Formula & Space group & Case & Method & Calculated band gap [eV] \\
\hline
monoclinic TiV2CN2 & Cm & - & HSEsol & 0.00 \\
low-pressure Mg3BN3 & - & +1% biaxial strain in the (11-20) plane & PBEsol & 1.29 \\